{"compound": "barium strontium iridium hydride (BaSrIrH5)", "space_group": "No. 129", "method": "DFT-r2SCAN", "calculated energy band gap [eV]": 0.3}
{"compound": "intermetallic Ni9Ga7", "space_group": "No. 221", "method": "DFT-r2SCAN", "shear elastic modulus [GPa]": 43, "Young's modulus (Y) [GPa]": 120}